Simulation summary

Crystal & Space group & Functional & Result \\
\hline
Ba2Si3O8 & P21 & DFT (r2SCAN) & average vibrational frequency of the barium atoms 96 cm^-1; average vibrational frequency of the silicon atoms 594 cm^-1; average vibrational frequency of the oxygen atoms 488 cm^-1 \\
SrCa2CuF8 & P-1 & DFT (r2SCAN) & average vibrational frequency of the strontium atoms 156 cm^-1; average vibrational frequency of the calcium atoms 220 cm^-1; average vibrational frequency of the copper atoms 202 cm^-1; average vibrational frequency of the fluorine atoms 271 cm^-1 \\
Mg$_{31}$NiO$_{32}$ & Pm$\bar{3}$m & r2SCAN+U & average vibrational frequency of the magnesium atoms 353 cm^-1; average vibrational frequency of the nickel atoms 230 cm^-1; average vibrational frequency of the oxygen atoms 450 cm^-1 \\
Sr$_3$MnN$_3$ & Cmcm & DFT (r2SCAN) & average vibrational frequency of the strontium atoms 133 cm^-1; average vibrational frequency of the manganese atoms 296 cm^-1; average vibrational frequency of the nitrogen atoms 405 cm^-1 \\
Ba$_2$ZnBi$_2$ & Ibam & r2SCAN+rVV10 & average vibrational frequency of the barium atoms 76 cm^-1; average vibrational frequency of the zinc atoms 124 cm^-1; average vibrational frequency of the bismuth atoms 69 cm^-1 \\
full-Heusler Ni$_2$HfSn & - & DFT (r2SCAN) & average vibrational frequency of the nickel atoms 123 cm^-1; average vibrational frequency of the hafnium atoms 122 cm^-1; average vibrational frequency of the tin atoms 145 cm^-1 \\
Sr$_2$PdScO$_6$ & P2$_1$/c & DFT (r2SCAN) & mean vibrational frequency 307 cm^-1; Debye temperature Θ$_D$ based on the mean phonon frequency ⟨ω⟩ 589 K; largest frequency gap in the phonon band structure 142 cm^-1; zero-point vibrational energy 57.1 meV atom⁻¹; gravimetric heat capacity at constant volume (298 K) 0.480 kJ/(kg K) \\
RuPSe & P21/c & DFT (r2SCAN) & average vibrational frequency of the ruthenium atoms 220 cm^-1; average vibrational frequency of the phosphorus atoms 325 cm^-1; average vibrational frequency of the selenium atoms 215 cm^-1 \\
NaNb3O8 & Ibam & DFT (r2SCAN) & average vibrational frequency of the sodium atoms 158 cm^-1; average vibrational frequency of the niobium atoms 251 cm^-1; average vibrational frequency of the oxygen atoms 449 cm^-1 \\
double perovskite strontium copper tellurate & - & DFT (r2SCAN) & average vibrational frequency of the strontium atoms 131 cm^-1; average vibrational frequency of the copper atoms 203 cm^-1; average vibrational frequency of the tellurium atoms 260 cm^-1; average vibrational frequency of the oxygen atoms 405 cm^-1 \\
strontium indate & Pnma & DFT (r2SCAN) & average vibrational frequency of the strontium atoms 152 cm^-1; average vibrational frequency of the indium atoms 174 cm^-1; average vibrational frequency of the oxygen atoms 395 cm^-1 \\
Na$_2$Mg$_2$RuH$_8$ & Pbam & DFT (r2SCAN) & average vibrational frequency of the sodium atoms 155 cm^-1; average vibrational frequency of the magnesium atoms 244 cm^-1; average vibrational frequency of the ruthenium atoms 188 cm^-1; average vibrational frequency of the hydrogen atoms 1019 cm^-1 \\